Calculated properties

Q: What does r²SCAN+rVV10 give for monolayer SnS on Ti3C2Cl2?
A: The Wad (unrelaxed) is 0.257 J m⁻², the interlayer spacing at the contact is 3.38 Å, the WF of the contact is 4.54 eV and the vacuum level (VL) shift due to the added sheet is 0.0348 eV.

Q: What does r²SCAN+rVV10 give for RuAl(110)/orthorhombic perovskite-structured LaScO3(100)?
A: The metal–substrate distance is 1.44 Å.

Q: What does r²SCAN+rVV10 with HSE06 band edges give for a tetragonal ZrO2(101)/AlInN2(010) [wurtzite (10-10)] heterostructure?
A: The Ev(ZrO2) - Ev(AlInN2) is -1.57 eV and the Ec(ZrO2) - Ec(AlInN2) is 1.60 eV.

Q: What does r²SCAN+rVV10 with HSE06 band edges give for Fd-3m La2Zr2O7(110) on Pa-3 MgSe2(110)?
A: The Ev(La2Zr2O7) - Ev(MgSe2) is -1.78 eV and the Ec(La2Zr2O7) - Ec(MgSe2) is 1.10 eV.